With r²SCAN, we obtain for tetragonal Ba$_{2}$SrSn$_{2}$O$_{7}$ in #139 (pressure: 5 GPa) a calculated minimum direct band gap of 3.621 eV.